Computed values

MgScGaO4 (R3m, #160)
functional: PBE
lattice constant a: 3.333 Å
lattice constant c: 25.33 Å

PbBi2Te4 (R3m, #160), isolated sheet, thickness 1 layer
functional: r2SCAN
remark: doubtful
electron affinity: 5.49 eV

Ruddlesden-Popper dibarium stannate (I4/mmm, #139), (0 0 1)-oriented surface, 6.6 Å thick layer
functional: rigid-ion Morse (force field)
surface energy: 0.62 J/m2

LiBC5 (Amm2, #38), neutral boron interstitial (B_i), supercell size: 28 atoms, reference: pure elements
functional: PBE
formation energy: 3.97 eV

MgCdSn2O6 (R3, #146), neutral tin vacancy defect (Vac_Sn) (site 2 of 2), 40-atom simulation cell
functional: PBEsol
net spin moment of the cell: 4 μB
largest spin moment on one atom: 0.442 μB

Rb2Cd8As5P (Pm)
functional: SevenNet-l3i5 (machine-learned potential)
formation energy: -0.25 eV/atom

YSc2In2N5 (C2/m)
functional: PBEsol
lattice constant a: 10.68 Å
lattice constant b: 3.288 Å
lattice constant c: 8.024 Å
density: 6.437 g/cm³
mean distance to the nearest neighbour: 2.263 Å
β of the conventional cell: 118.8 °

Mg2Cd2Te3Se (C2, #5)
functional: PBEsol
density: 4.769 g/cm³
mean distance to the nearest neighbour: 2.678 Å
lattice constant a: 14.20 Å
lattice constant b: 6.345 Å
lattice constant c: 6.348 Å
β of the conventional cell: 116.5 °

Al2AsP (Pmc2_1, #26), (0 1 0)-oriented surface, 20.4 Å thick layer
functional: PBE
remark: doubtful: it includes the strain energy of another functional's geometry
surface energy: 0.66 J/m2

monoclinic cobalt diarsenide, (0 0 1)-oriented surface, 5.3 Å thick layer
functional: PBE
work function: 4.31 eV

TiSiC2 (P3m1, #156)
functional: PBE
lowest optical phonon at the zone centre (negative if imaginary): 89.76 cm⁻¹

In2Ga3As5 (Cm, #8), (0 1 0)-oriented surface, 8.2 Å thick layer
functional: HSE06
ionization potential: 5.36 eV